Calculated properties

As on Ga's site with added H near the interface of Al2O3 on As-terminated In0.5Ga0.5As(001), 5.5 Å into the In0.5Ga0.5As from interface 1, the upper As-terminated (001) face of In0.5Ga0.5As against Al2O3 | r²SCAN (remark: one site in one model; the passivant doesn't stay bonded at the defect; not checked against measurements) | binding energy (positive if bound) relative to interstitial H 9.1 Å into the In0.5Ga0.5As (Fermi level at the VBM of In0.5Ga0.5As) 0.57 eV | binding energy (positive if bound) relative to interstitial H 9.1 Å into the In0.5Ga0.5As (Fermi level at mid-gap of In0.5Ga0.5As) 0.60 eV | binding energy (positive if bound) relative to interstitial H 9.1 Å into the In0.5Ga0.5As (Fermi level at the CBM of In0.5Ga0.5As) 0.60 eV